When one impact of a neutral 8 eV He atom on pristine W(100) (incident along the normal, on a line that passes 1.65 Å from W at the top and 1.80 Å from W at the top, slab at 0 K, at the moment of the greatest force on the projectile) is calculated with r²SCAN molecular dynamics (remark: one trajectory, not a mean), the projectile force F_proj is 14.8 eV/Å, the distance r from the incident particle to the nearest W atom is 1.40 Å, the vertical distance of the projectile below the host's top atom (negative above it) is 0.18 Å and the E_kin,proj is 0.36 eV.
We ran DFT-PBEsol on diffusion of the Al vacancy along the Σ3 (111)[1-10] symmetric tilt grain boundary in CsCl-type RuAl (remark: not checked against measurements; not relaxed in its magnetic state) and found that its E_seg relative to the same defect in bulk RuAl (negative = bound) is -1.34 eV.
When a 4-atom Sb cluster on monolayer h-BN (lowest form found, unreacted with the surface) is calculated with r²SCAN+rVV10 (remark: this method missed its lab check), the average adatom–adatom binding energy per atom of the cluster, isolated-adatom reference (positive = attractive) is 2.22 eV, the adatom detachment energy (one atom, final state an isolated adatom) is 3.71 eV, the binding energy per atom relative to free atoms (positive = bound) is 2.39 eV and the dissociation energy into adsorbed 2-atom and 2-atom clusters is 3.25 eV.
When the elementary step *OH → *H + *O on Ru(10-11) is calculated with RPBE//rev-vdW-DF2 (remark: not checked against measurements), the reaction energy at infinite separation of the adsorbed species is -0.60 eV.
We ran r²SCAN+rVV10 with HSE06 band edges on interstitial O in 3R-MoS2 (R3m) (with the pure elements as reservoirs) (remark: a lower state may be missing; not checked against measurements) and found that its E_form (EF at midgap) is -0.21 eV and its favoured charge state with the Fermi energy at the middle of the band gap is 0.00 e.
We ran DFT-r2SCAN on a Zn atom (bonded to 3 O; to 4 O without the defect; 1.91 Å from the defect) at an O vacancy (charge 0; the missing O was bonded to 1 In, 2 Ga and 1 Zn; nearest metals Ga at 1.6 Å, In at 1.6 Å, Zn at 1.9 Å, Ga at 3.2 Å and Ga at 3.2 Å) in amorphous indium gallium zinc oxide with an atomic ratio of In:Ga:Zn = 1:2:1 (remark: not checked against measurements; a learned potential made the glass; includes a lasting rearrangement of the glass; with the core hole its sign may differ) and found that its Zn 1s binding energy shift without final-state effects, relative to the Zn average in the defect-free film is 0.32 eV and its defect-induced initial-state shift in the Zn 1s binding energy of the same atom is 0.74 eV.
We ran RPBE on vacancy-assisted diffusion of substitutional Ag on Co sites in fluorite-type cobalt disilicide (Fm-3m) (path: the lowest for long-range travel) (remark: not checked against measurements) and found that its diffusion barrier is 2.07 eV, its migration volume (positive if pressure raises the barrier) is 5.2 Å³, its strain derivative of the migration barrier for biaxial strain in the (001) plane (tensile positive), minimum over orientations is -82 meV/%, its dE_m/dε for in-plane biaxial strain, (001) plane (ε > 0 in tension, max. over orientations) is 18 meV/%, its lowest (signed) strain coefficient of the migration energy among orientations, under uniaxial tension along [100] is -49 meV/% and its highest change in migration barrier per unit tensile strain over all orientations, uniaxial stress along [100] is 12 meV/%.
When an O atom (bonded to 1 In, 1 Ga and 1 Zn at 1.92 to 2.10 Å) in InGaZnO4 in the amorphous phase (defect-free, quenched sample 8) is calculated with DFT-r2SCAN (remark: such values missed their lab check; a learned potential made the glass), the oxygen-17 quadrupolar coupling C_Q is 3.99 MHz and the quadrupolar asymmetry parameter ηQ is 0.12.
We ran rev-vdW-DF2 on bismuth adatom on free-standing single-layer 1T-ZrS2 (remark: not checked against measurements) and found that its binding energy of the free neutral atom to the sheet (positive if bound) is 1.07 eV.
We ran scalar-relativistic LDA on a pair of neutral Be and La atoms in vacuum (lowest electronic state found, head-on collision, by centre-of-mass energy) (remark: not checked against measurements) and found that its minimum interatomic separation R_min in a collision at 1 eV is 1.829 Å, its minimum interatomic separation R_min in a collision at 3 eV is 1.638 Å, its minimum interatomic separation R_min in a collision at 10 eV is 1.369 Å, its minimum interatomic separation R_min in a collision at 30 eV is 1.123 Å, its minimum interatomic separation R_min in a collision at 100 eV is 0.829 Å and its minimum interatomic separation R_min in a collision at 300 eV is 0.594 Å.
When a Zn atom (bonded to 4 O; 3.53 Å from the defect) at an O vacancy holding two H (charge +2; as one H on metal and a hydroxyl; the missing O was bonded to 2 In and 1 Zn; nearest metals Zn at 1.9 Å, In at 2.0 Å, In at 2.3 Å, In at 3.2 Å and In at 3.4 Å) in amorphous indium-zinc oxide (1:1 In:Zn) is calculated with HSE06 on r²SCAN geometries (remark: such values missed their lab check; a learned potential made the glass), the ⁶⁷Zn C_Q is -31.8 MHz.
When SiH2Cl(ads) → SiH2(ads) + Cl(ads) on the Cu(111) surface is calculated with rev-vdW-DF2 (remark: this method missed its lab check), the intrinsic activation energy of the surface step, from the adsorbed reactant is 0.30 eV.
When interstitial W in zinc-blende gallium arsenide (in its lowest form at each charge) is calculated with DD-r²SCAN, the V_rel (q = 0) is 7.5 Å³, the formation energy sensitivity to equibiaxial tensile strain in the (001) plane for the defect with charge 0, ∂E_form/∂ε is -40 meV/% and the strain derivative of the defect formation energy under uniaxial tension along [110], charge state 0 is -20 meV/%.
We ran rev-vdW-DF2 on the reaction Ni(dmap)* → Ni(CH3N(CH3)CH2C(CH3)O)* + H* on Ni(111) (dmap: 1-dimethylamino-2-propoxide) (remark: this method missed its lab check) and found that its intrinsic activation energy of the surface step, from the adsorbed reactant is 0.90 eV.
When a single water molecule incorporated molecularly or as two hydroxyl groups in amorphous indium gallium zinc oxide (In:Ga:Zn = 5:1:6) (at a site beside a void where it rests at charge 0 as a whole molecule, with O bonded to Zn at 2.05 Å, Zn at 2.29 Å, Fermi level at the conduction band minimum, against water vapour) is calculated with DFT-r2SCAN (remark: a learned potential made the glass; not checked against measurements, and a related check on crystals missed; without dispersion; one site in one model), the E_f (q = 0) is -1.38 eV.
When La-substituted wurtzite Al0.75Sc0.25N (8.33% cation-site substitution) ((0001) film at -3% biaxial strain, one quasi-random Al32Sc12La4N48 cell, lowest unconstrained path found for polarization reversal in 48 formula units) is calculated with HSE06 on r²SCAN+rVV10 geometries (remark: not checked against measurements), the switching barrier Eb is 53.4 meV per formula unit.
We ran HISS on Mg incorporated on the Si sublattice in α-quartz silica (net spin 1 μB at charge +1 and 0 μB at charge 0) (remark: it has rearranged away from the named sites; the same atoms are lower as another defect; the carrier changes its orbital on the way; from an extrapolated curve; such barriers missed their lab check, and real ones can be far lower) and found that its classical barrier for hole capture at charge state 0 (configuration-coordinate diagram) is 0.01 eV.
When MoO2Cl2 adsorbed on a full inhibitor layer of trichloro(propyl)silane (bound by Si(nPr)Cl3 + H* → SiC3H7Cl2* + HCl; 2.7 per nm²), less one molecule per cell, on a-Al2O3 with an OH site density of 7.2 sites/nm² (1.11 nm² cell) is calculated with transition-state theory on HSE06-D3(BJ)//r²SCAN+rVV10 (remark: not checked against measurements; one patch of a glass that a learned potential made; the slab has a lower form; with estimated vibrations), the Arrhenius activation energy of molecular desorption at 400 °C is 1.28 eV, the log10 of the rate constant for non-dissociative desorption in s⁻¹ at 250 °C is 6.0, the log10 of the rate constant for non-dissociative desorption in s⁻¹ at 400 °C is 8.7 and the log10 of the rate constant for non-dissociative desorption in s⁻¹ at 550 °C is 10.5.
When subsurface H_i beneath Al/Ni-terminated NiAl(110) (1.4 H atoms/nm², most stable site 2.15 to 4.3 Å deep) is calculated with rev-vdW-DF2 (remark: this method missed its lab check on pure metals), the E_abs(H) vs. ½ H2(g) (exothermic if < 0) is 0.77 eV and the E_rel with respect to H_ads is 1.11 eV.
We ran HSE06-D3//r²SCAN+rVV10 on CH3F adsorbate on a bare germanium (100) substrate, p(2×2) buckled-dimer surface (coverage 0.78 per nm², intact) (remark: the same calculation in r2SCAN+rVV10 missed its lab check) and found that its adsorption energy, defined as E(adsorbate/surface) − E(surface) − E(free adsorbate) is -0.35 eV.
We ran HSE06 on r²SCAN geometries on a Zn atom (bonded to 4 O at 1.88 to 1.99 Å) in amorphous gallium-zinc oxide (2:1 Ga:Zn) (defect-free, quenched sample 1) (remark: such values missed their lab check; a learned potential made the glass) and found that its ⁶⁷Zn C_Q is 14.5 MHz.
When adsorbed AlCl3 on a bare monoclinic HfO2 (001) surface (coverage 0.95 per nm², reacted: split into AlCl2 (on Hf and O) and Cl (on Hf), 1 Al-Cl bond opened) is calculated with ωB97M-V//r²SCAN+rVV10 (remark: not checked against measurements; counts from the monomer, though the vapour can be largely dimers; the surface is metastable, as it has a lower form; other products may be lower), the E_ads for reactive adsorption from the gas phase (negative if exothermic) is -5.13 eV.
When the Σ29 (730)[001] symmetric tilt grain boundary in bcc Mo is calculated with RPBE (remark: not checked against measurements), the separation work is 3.87 J/m².
When CCCO on Rh(211) is calculated with RPBE//rev-vdW-DF2 (remark: the same calculation in rev-vdW-DF2 missed its lab check), the formation energy relative to CH4(g), H2O(g) and H2(g) is 4.82 eV.
When gaseous SbOBr3 (name: tribromooxoantimony) is calculated with PBE0-D3(BJ)//ωB97X-D3(BJ) (remark: not checked against measurements), the vertical ionization energy is 10.25 eV, the first adiabatic ionization energy is 9.65 eV, the EA (vertical) is 2.23 eV, the EA (adiabatic) is 3.26 eV and the vertical detachment energy of the anion is 4.00 eV.
We ran PBE0-D3(BJ)/SMD//B3LYP-D4 with no outer waters on the aqueous conversion of [In(C6H5O2)(H2O)5]²⁺ (octahedral, singlet, ligand bound by 1 phenolic O, protonated at phenolic O) to [In(C6H5O2)(H2O)6]²⁺ (pentagonal bipyramidal, singlet, ligand bound by 1 phenolic O, protonated at phenolic O) (balanced by liquid water; ligand, in any protonation state: catecholate) (remark: not checked against measurements) and found that its standard free energy change ΔG° at 25 °C is 25.3 kJ/mol.
When layered hexagonal (held flat) GaN with Zn on 12.5% of the cation sites and Zr on 12.5% of the cation sites (stress-free, one quasi-random Ga36Zn6Zr6N48 cell) is calculated with DFT-r2SCAN (remark: not checked against measurements), the unit-cell parameter a is 3.369 Å and the c-axis length is 4.764 Å.
We ran transition-state theory on rev-vdW-DF2//r²SCAN+rVV10 on the reaction Ga(CH3)3(g) + H* → Ga(CH3)2* + CH4(g) (exchange with a surface group; the molecule's C atom bonds to the surface group's H atom, and the rest of the molecule stays on the surface) at a surface P atom on H-covered GaP(001)-2×2 (one H on each dimer, 1.18 nm² cell) (remark: not checked against measurements) and found that its log rate (base 10, s⁻¹ per free site) with the gas at 1 Torr as the initial state, at 400 °C is -2.3, its log rate (base 10, s⁻¹ per free site) with the gas at 1 Torr as the initial state, at 550 °C is -1.8, its log rate (base 10, s⁻¹ per free site) with the gas at 1 Torr as the initial state, at 700 °C is -1.5, its log₁₀ of the first-order rate constant for reaction from the adsorbed state, in s⁻¹, at 400 °C is 4.9, its log₁₀ of the first-order rate constant for reaction from the adsorbed state, in s⁻¹, at 550 °C is 6.3 and its log₁₀ of the first-order rate constant for reaction from the adsorbed state, in s⁻¹, at 700 °C is 7.3.
We ran DFT-HSE06 on P incorporated on the N sublattice complexed with P incorporated on the N sublattice in wurtzite gallium nitride (P6_3mc) (in its lowest form at each charge) (remark: not checked against measurements) and found that its lowest principal value of the force dipole tensor at defect charge q = +2, Fermi level at the top of the valence band (positive when it dilates the crystal) is 17.6 eV, its median eigenvalue of Pij for q = +2 and EF = Ev (positive = lattice expansion) is 40.2 eV and its highest principal component of the elastic dipole tensor, P_max (charge state +2, Fermi level at the valence band maximum, positive for expansion of the host) is 43.4 eV.
When Ge incorporated on the S sublattice in CdI2-type hafnium disulfide is calculated with DFT-HSE06 (remark: a charge may not be stable), the E(-1/-2) - E_VBM is 1.67 eV and the E_CBM - E(-1/-2) is 0.16 eV.
When one Pd atom on free-standing pristine monolayer 1H-WSe2, at 4% biaxial tension (where it lands, in a periodic sheet of 81 atoms) is calculated with HSE06+rVV10 on r²SCAN+rVV10 geometries, the HOMO energy relative to the vacuum level on the atom's side is -5.48 eV and the energy of the lowest unoccupied state referenced to the atom-side vacuum level is -4.10 eV.
When a pair of neutral Cu and Ag atoms in vacuum (lowest electronic state found, relative to the separate atoms) is calculated with scalar-relativistic r²SCAN (remark: not checked against measurements), the energy relative to the separated atoms at R = 2.2 Å is -1.844 eV.